First-principles data

Formula; Functional; Remark; Work function change at 1/4 ML [eV]
chemisorbed oxygen on Ir(111); HSE06 (free layers: 2, k points: 12, layers: 7, spin orbit: False); may be unconverged; 0.40